Simulation summary

MgPb4SSe4 in I4/m, +1% biaxial strain in the (001) plane, other dimensions held / hybrid DFT (HSE06) / hole mass (harmonic mean over directions) 0.221 m_e / energy relative to the unstrained cell 2.128 meV/atom / mean in-plane stress, positive in tension 1.245 GPa
SiGeS4 in I-4, -1% biaxial strain in the (100) plane / SCAN (remark: doubtful) / hole mass (harmonic mean over directions) 1.193 m_e
SrAg2GeS3Se in P2 / PBEsol+D3 / hole mass (harmonic mean over directions) 0.447 m_e
LiHg2InS4 in Pmn21 / DFT (PBEsol) / hole mass (harmonic mean over directions) 0.448 m_e